According to r2SCAN+rVV10, the reaction Al-N + NH3 → Al-NH2 + H-N of one molecule with one Al-N bond in a-AlN (at one 1.9 Å bond picked as typical, with the attacked Al bonded to 4 N, and the leaving N to 4 Al at angles of 112°, 116° and 121° to the bond, at the transition state) (remark: a learned potential made the glass; other bonds change too; the attacked bond doesn't fully break) has a Bader charge of the attacked Al of 2.41 e, a Bader charge of the leaving N of -2.23 e, a Bader charge of the molecule's N of -1.53 e and a Bader charge of the transferred H of 0.46 e.
According to r2SCAN+rVV10, the reaction Al-O + NH3 → Al-NH2 + H-O of one molecule with one Al-O bond in amorphous Zr2Al2O7 (at one 1.96 Å bond picked as typical, with the attacked Al bonded to 5 O, and the leaving O to 1 Al and 2 Zr at angles of 102° and 139° to the bond, in the product) (remark: a learned potential made the glass; other bonds change too; the attacked bond doesn't fully break) has a Bader charge of the attacked Al of 2.50 e, a Bader charge of the leaving O of -1.40 e, a Bader charge of the molecule's N of -1.64 e and a Bader charge of the transferred H of 0.65 e.
According to r2SCAN+rVV10, the reaction Al-O + H2 → Al-H + H-O of one molecule with one Al-O bond in a-Al2O3 (product, from one representative scissile bond (1.78 Å) with the attacked Al centre bound to 5 O and the leaving-group O bound to 3 Al at 129° and 136° to the scissile bond) (remark: a learned potential made the glass; other bonds change too; the attacked bond doesn't fully break) has a Bader charge of the attacked Al of 2.48 e, a Bader charge of the leaving O of -1.56 e, a Bader charge of the molecule's attacking H of -0.77 e and a Bader charge of the transferred H of 0.65 e.
At the r2SCAN+rVV10 level, the reaction Al-O + HF → Al-F + H-O of one molecule with one Al-O bond in a-Al2SiO5 (at one 1.72 Å bond picked for a low transition state, with the attacked Al bonded to 4 O, and the leaving O to 1 Si and 1 Al at an angle of 121° to the bond, before the molecule comes) (remark: a learned potential made the glass) shows a Bader charge of the attacked Al of 2.49 e and a Bader charge of the leaving O of -1.62 e.
According to r2SCAN+rVV10, the reaction Al-O + NH3 → Al-NH2 + H-O of one molecule with one Al-O bond in a-HfAl2O5 (at one 1.79 Å bond picked as typical, with the attacked Al bonded to 4 O, and the leaving O to 1 Al and 2 Hf at angles of 120° and 128° to the bond, with the molecule beside it, before it reacts) (remark: a learned potential made the glass; other bonds change too) has a Bader charge of the attacked Al of 2.50 e, a Bader charge of the leaving O of -1.45 e, a Bader charge of the molecule's N of -1.38 e and a Bader charge of the transferred H of 0.46 e.